Simulation summary

Task: estimate the r2SCAN meta-GGA result for B on Si's site with added H near the interface of pseudomorphic Si0.75Ge0.25 on Si(001) (0.7 Å into the Si from interface 1) (remark: one site in one model; not checked against measurements).
Answer: energy released on binding a free H atom when EF lies at the top of the Si0.75Ge0.25 valence band 1.89 eV, Eb vs. free H atom (EF = Ev + Eg/2 in Si0.75Ge0.25, > 0 if bound) 1.60 eV and energy cost of removing the bound H as a free atom with EF at the conduction band edge of Si0.75Ge0.25 1.32 eV

Q: What does RPBE-D3//r2SCAN+rVV10 give for SiMe3(NMe2) adsorbed on GaN(0001), with H on three in four of the top Ga atoms (coverage 0.95 per nm², intact) (remark: not checked against measurements; the slab has an unscreened polarization field)?
A: The E_slab+ads − E_slab − E_ads,free is -0.88 eV.

Q: What does r2SCAN with a full core hole give for a hydroxyl's O at interstitial H (charge +1) in amorphous mixed oxide of indium, gallium and zinc in the atomic proportions 2:3:1 (remark: such values missed their lab check; a learned potential made the glass; some sites aren't minima in HSE06; some sites include a lasting rearrangement of the glass)?
A: The center of gravity of the O K-edge absorption spectrum between 528 and 548 eV (broadened by 1 eV, calibrated against the measured peak of ZnO, highest of 34 sites) is 540.13 eV, the dispersion (1 s.d.) of oxygen K-edge X-ray absorption centroids across 34 sites is 0.35 eV, the O K-edge NEXAFS centroid position (528 to 548 eV, broadened by 1 eV, energy axis calibrated on the experimental ZnO peak, mean of the 4 absorbing sites with a first coordination shell of 2 Ga) is 539.55 eV, the centroid of the O K-edge X-ray absorption spectrum from 528 to 548 eV, broadened by 1 eV, aligned to the experimental peak of ZnO and averaged over the 3 O sites coordinated by 2 In and 1 Zn is 539.54 eV, the O K-edge NEXAFS centroid position (528 to 548 eV, broadened by 1 eV, energy axis calibrated on the experimental ZnO peak, mean of the 6 absorbing sites with a first coordination shell of 3 In) is 539.13 eV and the centroid of the O K-edge X-ray absorption spectrum from 528 to 548 eV, broadened by 1 eV, aligned to the experimental peak of ZnO and averaged over the 9 O sites coordinated by 1 In and 1 Ga is 539.48 eV.

Task: estimate the HSE06 hybrid DFT result for Y substituting for Zr next to H in an interstitial position in zircon (ZrSiO4) (charge -1, spin 1/2, about C1 symmetry, nucleus: O with 1 Si at 1.61 Å and 2 Zr at 2.20 to 2.22 Å, 2.22 Å from the atom with the most spin) (remark: this charge is never the stable one).
Answer: integrated p spin density inside the atomic PAW sphere 0.001 electrons

Task: estimate the r2SCAN on HSE06 geometries result for Be substituting for Si next to Cl substituting for C in 4H-SiC (space group P6_3mc, hexagonal) (4H polytype, charge 0, spin 1/2, on the hexagonal site of C and the quasi-cubic site of Si, about C1 symmetry, nucleus: Si with 3 C at 1.83 Å, 1 Cl at 2.50 Å and 3 Si at 2.63 to 2.65 Å, with the most spin).
Answer: spin density integrated over the atom's Voronoi cell 0.319 electrons

Task: estimate the binary-encounter-Bethe (BEB) theory on G0W0 levels//ωB97X-D3(BJ) result for gaseous Me2SO (name: dimethyl sulfoxide) (remark: not checked against measurements).
Answer: kiz (Maxwellian, Te = 2 eV) 2.6e-16 m³/s, kiz (Maxwellian, Te = 3 eV) 2.1e-15 m³/s, kiz (Maxwellian, Te = 5 eV) 1.4e-14 m³/s and kiz (Maxwellian, Te = 10 eV) 7.3e-14 m³/s

Task: estimate the r2SCAN on HSE06 geometries result for Ir substituting for Ga in ZnGaInO4 (space group P2/m, monoclinic) (Ga and Zn ordered in rows, charge 0, spin 1, about Cs symmetry, nucleus: In with 6 O at 2.15 to 2.23 Å, 3.65 Å from the atom with the most spin, mean of 2 alike) (remark: the isotropic part lacks core polarization).
Answer: Fermi contact hyperfine parameter a of ¹¹⁵In 3.47 MHz and axial component of the ¹¹⁵In hyperfine tensor, (A∥ − a_iso)/2 0.56 MHz

Q: What does RPBE//rev-vdW-DF2 give for CH3CH2OH* → CH3CHOH* + H* on Ru(0001) with 1.3 hfac ligands per nm² preadsorbed (1.59 nm² cell, hfac: hexafluoroacetylacetonate) (remark: not checked against measurements)?
A: The ΔE_rxn (species adsorbed separately) is 0.32 eV.

Task: estimate the rev-vdW-DF2 result for the saddle point for B migration into the Rh(110) surface (1.6 B atoms/nm², between its most stable site up to 2.15 Å deep and that 2.15 to 4.3 Å deep).
Answer: vibrational wavenumber of B in the frozen host (lower of two modes normal to the path) 437 cm^-1 and B vibrational frequency (higher of two transverse modes, frozen lattice) 860 cm^-1

Q: What does r2SCAN+rVV10 with HSE06 band edges give for Pd in an interstitial position in cristobalite-like GeSe2 (space group I-42d, tetragonal) (in the growth that favours it most, with chemical potentials relative to the elements of -0.64 eV for Pd) (remark: a lower state may be missing; not checked against measurements)?
A: The charge-state +2 formation energy (EF at the VB maximum) is 0.12 eV, the charge-state +1 formation energy (EF at the VB maximum) is 0.22 eV and the charge-state 0 formation energy (EF at the VB maximum) is 1.19 eV.

Q: What does r2SCAN+rVV10 on rescaled r2SCAN geometries give for boron trapped by the silicon vacancy in MoSi2 (space group I4/mmm, tetragonal) (remark: not checked against measurements)?
A: The log₁₀(N_vac/N_host) for a trapped B fraction of 0.5 at T = 100 °C is -40.8, the log₁₀(N_vac/N_host) for a trapped B fraction of 0.5 at T = 400 °C is -23.0 and the log₁₀(N_vac/N_host) for a trapped B fraction of 0.5 at T = 800 °C is -14.9.

Q: What does PBE0-D3(BJ)//ωB97X-D3(BJ) give for the product complex of Ti(N(CH3)2)4 + HI → Ti(N(CH3)2)3I + HN(CH3)2 (gas-phase protolysis) (singlet) (remark: not checked against measurements)?
A: The enthalpy minus the summed enthalpies of the isolated reactants, all at 298 K is -136.3 kJ/mol.

Q: What does r2SCAN ΔSCF give for the nearest metal to an H on metal at an O vacancy holding one H (charge -1; with two electrons trapped on metals) in amorphous ternary oxide containing indium and zinc in a mole ratio of 1 to 3 (remark: not checked against measurements; a learned potential made the glass; without the cell's charged background, about 0.2 eV higher per unit of positive charge; most sites may ionize in a larger cell; some sites aren't minima in HSE06; some sites include a lasting rearrangement of the glass; most sites are probably less stable than at charge +1)?
A: The mean shift in Zn 2p core-electron binding energy (ΔCEBE) across 23 sites where the atom is zinc, measured from that element's average in the defect-free film is 0.07 eV, the minimum Zn 2p core-level binding-energy shift over 23 Zn sites (relative to the Zn mean in the defect-free film) is -0.29 eV and the highest Zn 2p core-level shift among 23 Zn sites, relative to the mean Zn 2p binding energy of the defect-free film is 0.62 eV.

Q: What does r2SCAN meta-GGA give for Zr_W substitutional defect in amorphous Ta40W35Si25 (mean over sites) (remark: not checked against measurements; a learned potential made the glass; only 1 site gave a value; sites were chosen for an easy hop of the host's atom)?
A: The Eb(solute–V_W), neighbouring pair, positive for attraction is -0.26 eV, the activation barrier for a jump into an adjacent vacant W site is 1.71 eV and the ΔQ relative to W self-diffusion (ΔEm − Eb, vacancy mechanism, Eb > 0 for attraction) is -0.81 eV.

Q: What does DFT (PBEsol) give for the band of the bend of NH bonded to Al and Hf (mixed with the rock of NH2 bonded to Al; the lower in wavenumber of 2 such; one mode per cell) at the reacting site after the step N-H* + Hf(NMe2)4 → N-Hf(NMe2)3* + HNMe2 on AlN(10-10), with one NH2 on each top Al and one H on each top N (0.9 nm² cell) (remark: not checked against measurements; the product may have lower forms; rough, from few k-points)?
A: The sum of the two in-plane components of the infrared intensity per cell is 33 km/mol.

Q: What does HSE06 hybrid DFT give for Co on La's site in hexagonal La2O3 (space group P-3m1) (charge +1, spin 5/2, about C3v symmetry)?
A: The sum of Co atomic spin populations is 3.24 electrons, the sum of La atomic spin populations is 0.02 electrons and the sum of O atomic spin populations is 1.75 electrons.

Task: estimate the r2SCAN meta-GGA result for Si substituting for Ge next to Si substituting for Ge in α-quartz GeO2 (space group P3_121, trigonal) (charge 0, C1 symmetry, local vibrational mode: the 4th highest of 16) (remark: may lie within the host's longitudinal optical band).
Answer: fraction of the mode's kinetic energy on an O atom 1.62 Å from the defect's Si (larger fraction of 2 such atoms) 0.25, kinetic energy distribution (KED) fraction for one of the two Si atoms in the defect 0.15, fractional contribution to the mode's kinetic energy from the largest contributor of 4 oxygen atoms 1.63 Å from the defect's silicon 0.13, KE(O)/KE(mode) for O at 1.63 Å from defect Si (2nd highest ratio of 4 such atoms) 0.09, fraction of the mode's kinetic energy on an O atom 1.63 Å from the defect's Si (3rd largest fraction among 4 such atoms) 0.08 and E_kin(atom)/E_kin(mode) for the other of the two Si atoms in the defect 0.07

Q: What does r2SCAN with semicore states give for a Ga atom (bonded to 4 O at 1.81 to 1.86 Å) (the lower in coupling of 2 such) in amorphous ternary oxide containing indium and gallium in a mole ratio of 1 to 5 (defect-free, quenched sample 8) (remark: such values missed their lab check; a learned potential made the glass)?
A: The ⁷¹Ga C_Q is 17.9 MHz.

Task: estimate the r2SCAN meta-GGA result for magnesium diffusion along the CSL heterointerface of Ru(0001) and Ti-terminated TiN(111) (matched at 16:13 surface cells, rotated by 13.9°, TiN strained by 0.3% and 0.3%) (remark: this method missed its lab check; an idealized interface).
Answer: relative energy of substitutional Mg, referenced to the most stable Mg state there 0.00 eV and ΔE(Mg_Ru–V_Ru) vs. the lowest-energy Mg configuration there 1.57 eV

Task: estimate the r2SCAN meta-GGA result for Os at the Cu/β-Si3N4 coincidence phase boundary, (111) plane of Cu against (0001) plane of β-Si3N4 (substituting on the most open Cu site, one solute atom per 0.50 nm², matched at 9:1 surface cells, rotated by 0°, Si3N4 strained by -0.3% and -0.3%) (remark: not checked against measurements; an idealized interface, with no sites tried inside the Si3N4).
Answer: segregation energy relative to a substitutional site in bulk Cu (negative = favorable segregation) 0.52 eV

Task: estimate the r2SCAN meta-GGA result for N substituting for O next to H in an interstitial position in alpha-quartz SiO2 (net spin 1 μB at charge -1 and 0 μB at charge -2, in a metastable form at charge -2) (remark: one charge is never the lowest (negative U); the pair isn't bound at some charges; such energies were too low in their lab check).
Answer: vertical defect-to-conduction-band transition energy, initial charge -2 3.31 eV and vertical emission energy for radiative hole capture at charge state -2 3.30 eV

Q: What does r2SCAN+rVV10 give for w-GaN with 8.33% P on the anion sublattice (stress-free, Ga48P4N44 cell, single domain) (remark: not checked against measurements)?
A: The elastic modulus C11 is 333 GPa, the elastic modulus C12 is 125 GPa, the elastic modulus C13 is 90 GPa, the elastic modulus C33 is 375 GPa and the elastic modulus C44 is 89 GPa.

Task: estimate the PBEsol on rescaled r2SCAN geometries result for oxygen trapped by the titanium vacancy in TaTiN2 (space group I4_1/amd, tetragonal) (O next to 1 Ti and 2 Ta and 3 N, including the vacancy's formation, O taken from H2O with release of H2, removed Ti referred to the pure element) (remark: not checked against measurements; the real crystal is probably full of vacancies, unlike this ideal one).
Answer: E_sol (no ZPE) 4.87 eV and E_sol incl. r2SCAN ZPE 4.69 eV

Task: estimate the HSE06 hybrid DFT result for N on O's site next to Sc on Hf's site in HfZrO4 (space group Pc) (polar orthorhombic phase, Hf and Zr in alternate (001) planes, charge +3, spin 1/2, on the O site with 2 Hf and 1 Zr at a mean 2.11 Å, about C1 symmetry, nucleus: O with 1 N at 1.34 Å, 1 Sc at 2.14 Å, 1 Zr at 2.37 Å and 1 Hf at 2.85 Å, 1.34 Å from the atom with the most spin).
Answer: smallest-magnitude principal value of the ¹⁷O hyperfine tensor 14.3 MHz, ¹⁷O principal hyperfine coupling constant (middle by magnitude) 16.7 MHz, ¹⁷O principal hyperfine coupling constant (largest in magnitude) -91.4 MHz and core contribution to the ¹⁷O Fermi contact term 27.8 MHz